Calculated properties

[PBEsol] AlTaN₂O (space group P4mm), P = 10 GPa: bulk elastic modulus = 152 GPa
[PBEsol] Sc₄CSeS₂ (space group P1̄): bulk elastic modulus = 113 GPa
[PET-OMat-S (machine-learned potential)] Cu₃SbTe₄ (space group I4̄2m): bulk elastic modulus = 50 GPa
[PET-OMAD-S (machine-learned potential)] KBiN₂ (space group Fd3̄m): bulk elastic modulus = 39 GPa
[PET-OMat-S (machine-learned potential)] Fe₅Al₆ (space group Immm): bulk elastic modulus = 138 GPa
[PET-OMat-S (machine-learned potential)] Pt3Ni4 (space group R3): bulk elastic modulus = 211 GPa
[r²SCAN] TaCoGe₂ (space group P4/nmm): bulk elastic modulus = 180 GPa
[PBEsol] TaTe₃Se (space group Ama2): bulk elastic modulus = 42 GPa
[PET-OMAD-S (machine-learned potential)] InGa3Al3As7 (space group R3m), on the lattice of InGa3Al3P7: bulk elastic modulus = 106 GPa
[MACE-MPA-0 (machine-learned potential)] Mn₇S₂Te₅ (space group R3m): bulk elastic modulus = 35 GPa
[r²SCAN] Rh₂NiCuAl₄ (space group Amm2): bulk elastic modulus = 183 GPa
[PBEsol] Y₄SiPTeSe (space group Imma), ordered, space group C2/m, 100% unlike pairs: bulk elastic modulus = 77 GPa
[PET-OMAD-S (machine-learned potential)] Ga₄As₃Sb (space group P4̄3m): bulk elastic modulus = 60 GPa
[HSEsol] RaO (space group P63mc): bulk elastic modulus = 28 GPa
[PBEsol] Ga₂AlSb₂As (space group C222₁): bulk elastic modulus = 58 GPa
[LDA] K₂Se₅ (space group C2/m): bulk elastic modulus = 30 GPa
[PET-OMat-S (machine-learned potential)] CoCu₂Ni₂ (space group I4mm): bulk elastic modulus = 177 GPa
[rVV10] Ga7AlS8 (space group P3m1): bulk elastic modulus = 36 GPa
[PET-OMat-S (machine-learned potential)] CrPt5 (space group Cmmm): bulk elastic modulus = 220 GPa
[r²SCAN] Lu₂C (space group R3̄m): bulk elastic modulus = 78 GPa
[MACE-MPA-0 (machine-learned potential)] Dy₂FeRu₃Si₄ (space group C222): bulk elastic modulus = 133 GPa
[r²SCAN] LiNbRhIn (space group F4̄3m), keeping the LiNbRhAl lattice: bulk elastic modulus = 221 GPa
[PBEsol] Hf₂CS (space group P6₃/mmc), keeping the Hf₂CSe lattice: bulk elastic modulus = 142 GPa
[PET-OMat-S (machine-learned potential)] Co₃PtCu₃ (space group Imm2): bulk elastic modulus = 174 GPa